First-principles data

## BiGd4O4Br (space group P42/mmc, #131)
DFT (r2SCAN) results
net magnetization: 0.00 μB per atom